Q: What does DFT-LDA give for tetragonal intermetallic Ti2Cu3Ga in #123?
A: The largest spin moment on one atom is 0.000 μB.